Compound & Symmetry & Theory & Alloy formation enthalpy from the Cm parent compounds Ga4AlAs4Sb and Ga4AlP4Sb [meV per atom] \\
\hline
AlGa4AsP3Sb & Cm & GFN1-xTB (tight binding) & -15.14 \\